Simulation summary

* B2 RuTi, Zn(Ti) defect, Zn doping level: 25%: DFT (LDA) density of states within about 0.4 eV of the Fermi level 0.603 states/eV per atom
* C15 CaAl2 in Fd-3m, neutral Ca-on-Al antisite, 24-atom cell: DFT-PBEsol density of states within about 0.4 eV of the Fermi level 0.502 states/eV per atom
* As2GaIn2N in P3m1, No. 156, neutral In(Ga) defect, 24-atom host supercell: DFT-r2SCAN density of states within about 0.4 eV of the Fermi level 0.085 states/eV per atom
* GeSiSn in P3m1, No. 156, In(Ge) defect (next to 1 Ge and 3 Sn), substitution level 1/8: PBEsol+D3(BJ) density of states within about 0.4 eV of the Fermi level 0.119 states/eV per atom
* Fe (elemental iron) in R-3m, No. 166, with +4.5% equibiaxial strain applied parallel to (111): DFT-PBEsol density of states within about 0.4 eV of the Fermi level 0.932 states/eV per atom, spin polarisation near the Fermi level 27.10 %, largest spin moment on one atom 2.231 μB [experiment: unstrained Fe (γ (fcc)): ordered moment = 0.7 μB (for Fe, precipitates in fcc copper, 1.5-4.6 K, neutron diffraction)]
* MoS2TaTe2 in P-6m2, No. 187, I(Te) defect, substitution level 1/8: DFT-PBE density of states within about 0.4 eV of the Fermi level 0.493 states/eV per atom
* CsCl-type IrLu: DFT-r2SCAN (remark: doubtful) density of states within about 0.4 eV of the Fermi level 0.278 states/eV per atom
* C14 ZrAl2 in P63/mmc, Cd substituting for Al (site 1 of 2), 1 in 24: revTPSS density of states within about 0.4 eV of the Fermi level 0.412 states/eV per atom
* BrKNO8Rb in F222, No. 22: DFT-PBE (remark: doubtful: the average over energy may be far from the value at the Fermi level itself, and can even change the other way) density of states within about 0.4 eV of the Fermi level 0.631 states/eV per atom
* Al3Ni2 in R-3m, No. 166, Cu(Ni) defect, Cu doping level: 7.14%: DFT-PBEsol density of states within about 0.4 eV of the Fermi level 0.660 states/eV per atom
* O8Ru2TiW in Cmm2, No. 35, F(O) defect (site 1 of 4), F doping level: 6.25%: DFT-r2SCAN (remark: doubtful: the average over energy may be far from the value at the Fermi level itself, and can even change the other way) density of states within about 0.4 eV of the Fermi level 0.351 states/eV per atom
* Si8Ti3W in C2, No. 5, Ni(Si) defect (next to 2 Si and 4 Ti), substitution level 1/24: DFT-PBE density of states within about 0.4 eV of the Fermi level 0.342 states/eV per atom
* ordered BiTa1.5Nb0.5Ge2Sb in I4mm, No. 107: PBE+rVV10L density of states within about 0.4 eV of the Fermi level 0.304 states/eV per atom
* CdPbTe2 in R-3m, No. 166, neutral Te(Pb) defect, 28-atom host supercell: DFT-PBEsol density of states within about 0.4 eV of the Fermi level 0.277 states/eV per atom
* TaW in Cmmm, No. 65, Fe(W) defect, Fe doping level: 6.25%: DFT-PBE density of states within about 0.4 eV of the Fermi level 0.680 states/eV per atom
* ordered Ta1.5Nb0.5C in P2/m, No. 10: DFT-r2SCAN density of states within about 0.4 eV of the Fermi level 0.271 states/eV per atom
* AuGa in Pnma, Si substituting for Ga, 25% Si: PW91 (remark: doubtful: the k-mesh, or the interpolation on it, may be too coarse) density of states within about 0.4 eV of the Fermi level 0.305 states/eV per atom
* O4TaW in P-6m2, No. 187, Sb(Ta) defect, substitution level 1/4: DFT (LDA) density of states within about 0.4 eV of the Fermi level 0.217 states/eV per atom
* Ni in Fm-3m, Mn substituting for Ni, 1 in 27: DFT-PBE density of states within about 0.4 eV of the Fermi level 1.457 states/eV per atom, spin polarisation near the Fermi level -61.39 %, net spin moment of the cell 19.91 μB, largest spin moment on one atom 3.193 μB
* BiGaGe2Te5 in P3m1, No. 156: DFT-r2SCAN density of states within about 0.4 eV of the Fermi level 0.310 states/eV per atom
* CrB-type YbSi in Cmcm: DFT-r2SCAN (remark: doubtful: the average over energy may be far from the value at the Fermi level itself, and can even change the other way) density of states within about 0.4 eV of the Fermi level 5.931 states/eV per atom
* AlILiP in R3m, No. 160, Zn(Li) defect, Zn doping level: 25%: DFT-r2SCAN density of states within about 0.4 eV of the Fermi level 0.227 states/eV per atom
* PtPdSi2 in Pm: AM05 density of states within about 0.4 eV of the Fermi level 0.250 states/eV per atom
* ZrCl3 in P63/mcm, S substituting for Cl, 1 in 18: DFT (LDA) (remark: doubtful) density of states within about 0.4 eV of the Fermi level 0.229 states/eV per atom